Computed values

[PET-MAD-S 1.6+D3(BJ) (machine-learned potential)] ScAlBr6 [Fm-3m]: lowest zone-center optical phonon frequency (negative if imaginary) = -53.31 cm-1